Computed values

Task: estimate the DFT-PBEsol result for Ba2FeNbO6 (space group P4/mmm) ((001) biaxial strain, ε = +1.5%) (remark: not the ground state).
Answer: magnetization M 0.41 μ_B/atom

Q: What does GW (G0W0@PBE) give for WMoO6 (space group Pm)?
A: The calculated E_gap is 2.81 eV.

Q: What does MACE-MPA-0 (machine-learned potential) give for Fe2Co3Pt (space group Cmmm)?
A: The frequency of the lowest Γ-point optical mode (negative values denote imaginary frequencies) is -33.37 cm-1.

Q: What does DFT-PBE give for TaMoMn4 (space group P6_3/mmc)?
A: The magnetization M is 0.10 μ_B/atom.

Task: estimate the TPSS result for ScGe2TaO6 (space group Fm-3m) (at 3 gigapascals).
Answer: CBM effective mass 0.28 m_0

Task: estimate the DFT (r2SCAN) result for In (space group Pm-3m).
Answer: crystallographic density Dx 6.736 g cm⁻³, mean NN distance 3.047 Å, lattice parameter a 3.047 Å and mean distance d_avg of the 6 nearest atoms from the In site 3.047 Å
When In (A6, I4/mmm) is measured, the density is 7.31 g/cm³ (298 K).

Q: What does SevenNet-l3i5 (machine-learned potential) give for InLiO (space group P-42m)?
A: The formation enthalpy is -0.98 eV/atom.

Task: estimate the HSE06@PBE result for Pb2OS (space group P-4m2).
Answer: calculated lowest direct band-gap energy E_dir 1.101 eV

Q: What does mBJ give for MgCd2Se3 (space group P2_1) (+1% uniaxial deformation along [010], cell otherwise fixed)?
A: The CBM effective mass is 0.22 m_0.

Q: What does DFT (LDA) give for HfIrSi (space group P-62m)?
A: The electronic DOS in a window of about ±0.2 eV centered on the Fermi energy is 0.469 states/eV per atom.

Task: estimate the DFT (r2SCAN) result for rock-salt YS (space group Fm-3m) (at 1.5 gigapascals).
Answer: electronic DOS in a window of about ±0.2 eV centered on the Fermi energy 0.413 states/eV per atom and mean carrier speed at the Fermi energy 9.471 10⁵ m/s

Q: What does DFT (LDA) give for Na2CdSi (space group F-43m) (remark: doubtful)?
A: The electronic DOS in a window of about ±0.2 eV centered on the Fermi energy is 0.050 states/eV per atom.